DFT results

[r²SCAN ΔSCF on r²SCAN+rVV10 geometries] amorphous HfO2 with 6.7 OH per nm², surface Hf atom (bonded to 6 O, and to S of the adsorbate; 3.3 Å below the adsorbate-free surface's top heavy atom) beside intact adsorbed PhSH, coverage 0.84 per nm² (remark: its lab check passed, but had no case like this; one small patch, and a learned potential made the glass; its calibration, in a metal, may not carry over; less sure for a transition metal in a compound): binding energy E_b of the hafnium 4f7/2 level with respect to the vacuum level of the surface without adsorbates (calibrated to one measured line) = 20.77 eV
[r²SCAN with semicore states] low-density a-InGaZnO4 model with ρ = 5.24 g·cm⁻³, O atom (bonded to 1 In, 1 Ga and 1 Zn at 1.84 to 2.13 Å), defect-free, quenched sample 4 (remark: such values missed their lab check; a learned potential made the glass): ¹⁷O QCC (C_Q) = 4.10 MHz
[HSE06 ΔSCF on r²SCAN+rVV10 geometries] bare monoclinic ZrO2(-111), surface Zr atom (bonded to 6 O, and to O of the adsorbate; 1.4 Å below the adsorbate-free surface's top heavy atom; one of 2 alike) beside reacted hexafluoroacetylacetone (enol) (split into C5HF6O2 (on Zr) and H (on O)), coverage 0.75 per nm² (remark: its lab check passed, but had no case like this; its calibration, in a metal, may not carry over; other products may be lower; less sure for a transition metal in a compound): binding energy E_b of the zirconium 3d5/2 level with respect to the vacuum level of the surface without adsorbates (calibrated to one measured line) = 186.88 eV
[vdW-DF2] CF3COOH on an otherwise clean Mo(110) surface, coverage 0.89 per nm², intact (remark: the same calculation in r2SCAN+rVV10 missed its lab check): ΔE_ads (negative means binding) = -1.65 eV
[r²SCAN] hexagonal SiC (space group P63mc), 4H polytype, in tension along [0001], other stresses relaxed: true tensile stress at 15% strain = 48.3 GPa, true tensile stress at 16.2% strain = 47.8 GPa, true tensile stress at 17.5% strain = 46.5 GPa
[r²SCAN] amorphous InGaO_x (In/Ga = 1/5), Ga atom (neighbours O at 1.86, 1.87 and 1.89 Å; H at 1.64 Å; nearest metal Ga at 3.22 Å; 1.64 Å from the defect) at an O vacancy holding two H (charge +2; as one H on metal and a hydroxyl; the missing O was bonded to 1 In and 3 Ga; nearest metals Ga at 1.9 Å, Ga at 2.2 Å, Ga at 2.3 Å, In at 2.5 Å and Ga at 3.6 Å) (remark: not checked against measurements; a learned potential made the glass; without the cell's charged background, about 0.2 eV higher per unit of positive charge; with the core hole its sign may differ): ΔE_B(Ga 1s, initial state) with respect to the pristine-film Ga average = 0.70 eV, initial-state Ga 1s core-level binding energy shift relative to the same atom in the defect-free structure = 0.21 eV
[r²SCAN+rVV10//rev-vdW-DF2] the reaction Ta(C2H5)Cl4* + H* → TaCl4* + C2H6* on Al-terminated Al3Ta(110) (remark: this method puts whole depositions too far uphill; the program warned about an electronic state): ΔE of reaction with adsorbates at infinite separation = -1.39 eV
[HSE06-D3//r²SCAN+rVV10] SiH3(NEt2) adsorbed on amorphous SiO2 with 4.1 OH per nm², coverage 0.69 per nm², intact (remark: the same calculation in r2SCAN+rVV10 missed its lab check; one small patch, and a learned potential made the glass; the surface is metastable, as it has a lower form): ΔE_ads (negative means binding) = -0.98 eV